First-principles data

At the r2SCAN level, BaMnPuO6 [P-31c] shows a hole mass (in the ab plane) of 9.2 m_e.

According to r2SCAN+rVV10, MgGa2Se4 (magnesium gallium selenide) [R-3m] has a hole mass (in the ab plane) of 1.5 m_e.

According to r2SCAN, CdPdPt2O6 [Cmmm] has a hole mass (along c) of 1.0 m_e, a hole mass (along a) of 1.2 m_e and a hole mass (along b) of 1.9 m_e.

At the r2SCAN+U level, FeNbO3F [P21/m] shows a hole mass (along b) of 15 m_e.

According to r2SCAN, Sr3ZnON2 [P4/mmm] has a hole mass (in the ab plane) of 0.72 m_e and a hole mass (along c) of 3.5 m_e.

According to r2SCAN+rVV10, TlBiSeCl2 [Cmcm] has a hole mass (along a) of 0.087 m_e, a hole mass (along c) of 0.098 m_e and a hole mass (along b) of 5.6 m_e.

At the r2SCAN+rVV10 level, K2PaU2S6 [C2/m] shows a hole mass (at 2° from a) of 8.5 m_e, a hole mass (along b) of 9.5 m_e and a hole mass (at 2° from the normal to the ab plane) of 48 m_e.

According to r2SCAN, Ba6Er2Ga4O15 [P2/c] has a hole mass (at 25° from the normal to the bc plane) of 7.3 m_e, a hole mass (at 2° from [10−1]) of 13 m_e and a hole mass (along b) of 14 m_e.

According to r2SCAN+rVV10, C32H24Cl2Cu2N4O6 [P-1] has a hole mass (at 15° from [011]) of 22 m_e.

According to r2SCAN+rVV10, SnN2S2 [C2/m] has a hole mass (along b) of 0.47 m_e, a hole mass (along a) of 0.68 m_e and a hole mass (normal to the ab plane) of 45 m_e.

According to r2SCAN+rVV10, C15H6BrNO3 [P-1] has a hole mass (at 6° from a) of 1.3 m_e, a hole mass (at 12° from the normal to the ac plane) of 4.4 m_e and a hole mass (at 8° from the normal to the ab plane) of 9.1 m_e.

According to r2SCAN, RbNa2Cu3As2 [R-3m] has a hole mass (in the ab plane) of 0.38 m_e and a hole mass (along c) of 1.3 m_e.